1. 5-layer stack of WS2 in AbA BcB CaC AcA CaC stacking, bottom-up stacking notation, uppercase anions: rev-vdW-DF2 with spin-orbit coupling (remark: not checked against measurements) vacuum-aligned VBM at Γ (upper-side vacuum) -5.377 eV, layer 1 contribution to the VBM (layers counted from the bottom) 3 %, layer 2 contribution to the VBM (layers counted from the bottom) 19 %, layer 3 contribution to the VBM (layers counted from the bottom) 40 %, layer 4 contribution to the VBM (layers counted from the bottom) 32 %, layer 5 contribution to the VBM (layers counted from the bottom) 7 %